Task: estimate the PBE0 result for K2CuSb (Cmcm, orthorhombic) (+2% biaxial strain in (001), no Poisson relaxation).
Answer: calculated energy band gap 2.35 eV